With r²SCAN, we obtain for Mg-doped wurtzite ZnO with Mg on 50% of cation sites (single-domain (0001) epitaxial film, -3% biaxial strain, alloy modeled by one Zn24Mg24O48 SQS) (remark: not checked against measurements) an elastic tensor component C11 of 219 GPa, an elastic tensor component C12 of 130 GPa, an elastic tensor component C13 of 109 GPa, an elastic tensor component C33 of 253 GPa and an elastic tensor component C44 of 37 GPa.